{"formula": "InGaAl2P4", "sg": "Pmn21, orthorhombic", "xc": "HSE", "calculated least direct gap [eV]": 2.45, "calculated band gap with spin-orbit coupling [eV]": 2.18}
{"formula": "LuUO4", "sg": "I41/amd, tetragonal", "xc": "HSE", "calculated least direct gap [eV]": 2.70, "density [g/cm³]": 10.75, "energy above competing phases [meV/atom]": 40}
{"formula": "PbGe4O10", "sg": "Pnnm, orthorhombic", "xc": "HSE", "calculated least direct gap [eV]": 2.40, "calculated band gap with spin-orbit coupling [eV]": 2.42}
{"formula": "CsGaBr3", "sg": "Fm-3m", "xc": "HSE06+D3", "calculated least direct gap [eV]": 2.25, "calculated band gap with spin-orbit coupling [eV]": 1.39, "density [g/cm³]": 4.54, "energy above competing phases [meV/atom]": 86}